Simulation summary

Q: What does GGA-PBE give for Li2TaNbO6 in #146?
A: The direction-averaged hole mass mh (harmonic mean) is 1.991 m₀.

Q: What does GGA-PBE give for titanium(IV) oxide (TiO2) in #227 (under biaxial strain of -2.25% in the (110) plane) (remark: doubtful)?
A: The direction-averaged hole mass mh (harmonic mean) is 1.224 m₀.
Experiment gives unstrained TiO2 (anatase, I41/amd) a hole mass of 0.8 m_e.

Q: What does vdW-DF-cx give for Hf2ZrGeSi2N8 in #5 (-1% strain applied along the [010] axis) (remark: doubtful)?
A: The direction-averaged hole mass mh (harmonic mean) is 1.317 m₀.

Q: What does LDA give for RbLaF4 in #166 (under biaxial strain of +0.8% in the (0001) plane) (remark: doubtful)?
A: The direction-averaged hole mass mh (harmonic mean) is 3.778 m₀.

Q: What does mBJ give for Sr2ZrTiO6 in Pmm2 (remark: doubtful)?
A: The direction-averaged hole mass mh (harmonic mean) is 1.614 m₀.

Q: What does r²SCAN give for TiSiC2 in #186?
A: The direction-averaged hole mass mh (harmonic mean) is 0.821 m₀.

Task: estimate the GGA-PBE result for Zr3HfO8 in I-42m (on the lattice of Zr3GeO8) (remark: doubtful).
Answer: direction-averaged hole mass mh (harmonic mean) 1.253 m₀

Q: What does LDA give for Mg2Zn3O5 in I-4m2 (+1.5% uniaxial strain along [001])?
A: The direction-averaged hole mass mh (harmonic mean) is 0.806 m₀.

Q: What does GGA-PBE give for hexagonal boron nitride (remark: doubtful)?
A: The direction-averaged hole mass mh (harmonic mean) is 0.938 m₀.

Q: What does GLLB-SC give for K2MgHfO4 in #12 (+2% strain applied along the [001] axis) (remark: doubtful)?
A: The direction-averaged hole mass mh (harmonic mean) is 2.463 m₀.

Task: estimate the r²SCAN+D3(BJ)-ATM result for K5CuSb2 in #166 (remark: doubtful).
Answer: direction-averaged hole mass mh (harmonic mean) 1.152 m₀

Q: What does GGA-PBEsol give for Ge2HfSiN4O2 in P1 (+1% uniaxial strain along [010])?
A: The direction-averaged hole mass mh (harmonic mean) is 3.197 m₀.

Task: estimate the GGA-PBEsol result for ZnCo2S4 in #227 (under biaxial strain of +1.2% in the (110) plane).
Answer: direction-averaged hole mass mh (harmonic mean) 1.797 m₀, strain energy 2.801 meV/atom and average in-plane stress (tensile positive) 2.578 GPa

Q: What does rev-vdW-DF2 give for H12CuSnN2O6 in P-1 (+3% biaxial strain in the (100) plane) (remark: doubtful)?
A: The direction-averaged hole mass mh (harmonic mean) is 4.085 m₀.

Q: What does r²SCAN give for AlGaB2N4 in #38 (+1% strain applied along the [001] axis)?
A: The direction-averaged hole mass mh (harmonic mean) is 0.617 m₀, the strain energy is 1.086 meV/atom and the uniaxial stress (+ tensile, − compressive) is 4.397 GPa.

Task: estimate the LAK result for Y2Sc2AlN5 in #8.
Answer: direction-averaged hole mass mh (harmonic mean) 0.615 m₀

Task: estimate the GGA-PBEsol result for Y2Al3N5 in #166.
Answer: direction-averaged hole mass mh (harmonic mean) 0.431 m₀

Task: estimate the rev-vdW-DF2 result for plumbous oxide (PbO) in #31 (fixed SnO cell).
Answer: direction-averaged hole mass mh (harmonic mean) 2.456 m₀

Task: estimate the r²SCAN result for Lu2TaNbO8 in #5.
Answer: direction-averaged hole mass mh (harmonic mean) 1.799 m₀

Q: What does GGA-PBEsol give for KAg2PS4 in I-42m (at 4 GPa)?
A: The direction-averaged hole mass mh (harmonic mean) is 0.405 m₀.

Q: What does GLLB-SC give for MgZnSe2 in P3m1?
A: The direction-averaged hole mass mh (harmonic mean) is 0.425 m₀.

Q: What does GGA-PBE give for Ga3AlP3As in #8 (under biaxial strain of +3% in the (001) plane)?
A: The direction-averaged hole mass mh (harmonic mean) is 0.176 m₀, the strain energy is 16.16 meV/atom and the average in-plane stress (tensile positive) is 3.960 GPa.

Q: What does LDA give for SnSi4C5 in #82?
A: The direction-averaged hole mass mh (harmonic mean) is 0.503 m₀.

Task: estimate the AM05 result for GeSi2 in #8 (external pressure of 6 GPa).
Answer: direction-averaged hole mass mh (harmonic mean) 0.211 m₀

Task: estimate the GGA-PBEsol result for Sb2FeGaO6 in #146 (under biaxial strain of -1% in the (0001) plane) (remark: doubtful: the k-points may have missed a band edge, or a crossing of bands).
Answer: direction-averaged hole mass mh (harmonic mean) 2.023 m₀

Task: estimate the GGA-PBE result for cubic spinel cadmium indium oxide (under biaxial strain of +1.6% in the (001) plane) (remark: doubtful).
Answer: direction-averaged hole mass mh (harmonic mean) 1.837 m₀

Q: What does vdW-DF-cx give for LuCuF2Cl2 in #99 (remark: doubtful)?
A: The direction-averaged hole mass mh (harmonic mean) is 0.942 m₀.

Task: estimate the GGA-PBE result for LaScTa2S8 in #8 (remark: doubtful).
Answer: direction-averaged hole mass mh (harmonic mean) 2.403 m₀

Task: estimate the r²SCAN+SOC result for Y2AlN3 in C2/m.
Answer: direction-averaged hole mass mh (harmonic mean) 0.370 m₀

Task: estimate the LAK result for Cd3Zn3SSe5 in #156.
Answer: direction-averaged hole mass mh (harmonic mean) 0.465 m₀

Q: What does r²SCAN give for matlockite-type SrFBr in #129 (+5.4% [001]/[110] shear strain)?
A: The direction-averaged hole mass mh (harmonic mean) is 1.512 m₀, the strain energy is 5.795 meV/atom and the τ_shear is 1.554 GPa.

Q: What does rev-vdW-DF2 give for CsKGe2Br6 in #6 (-3% strain applied along the [100] axis) (remark: doubtful)?
A: The direction-averaged hole mass mh (harmonic mean) is 2.034 m₀.